DFT results

Na-Au compound Na2Au (I4/mcm, No. 140), (1 0 1)-oriented surface, d_slab = 8.7 Å by GGA-PBEsol → work function Φ 2.83 eV
GeSSe (P3m1, No. 156), atomically thin sheet, number of layers: 2 by r2SCAN+D3(BJ) (remark: doubtful) → ionization potential (IP) 6.33 eV
SbNbS4 (P3m1, No. 156), Mo_Nb defect, 1-in-4 replacement by PBE+D3(BJ) → substitutional energy 1.19 eV
ordered Hf0.5Zr0.5Cl4 (P2, No. 3) by DFT-LDA → heat of formation -2.18 eV/atom
cubic germanium telluride(1 0 0), d_slab = 18.0 Å by DFT-LDA (remark: doubtful: the cells may differ in a second way, such as a distortion that only some of them made, so their differences needn't come from the stated change) → ionization potential (IP) 4.52 eV
beta-iron monoboride(0 0 1), d_slab = 4.0 Å by BLYP → density of states within about 0.2 eV of the Fermi energy 0.380 states/eV per atom, spin polarization ratio near the Fermi energy -43.97 %, largest atomic spin magnetic moment 2.376 μB
GaAlNP (R3m, No. 160), Si_P defect, 1-in-7 replacement by HSE06+D4 (remark: doubtful) → net magnetic moment of the simulation cell (spin only) 0.250 μB, largest atomic spin magnetic moment 0.047 μB
Li4TiO4 (lithium orthotitanate) (Cmcm, No. 63), neutral V_Ti defect, 36-atom host supercell, chemical potentials taken from the elemental phases by vdW-DF-cx (remark: doubtful: it includes the strain energy of another functional's geometry) → formation energy E_f 16.24 eV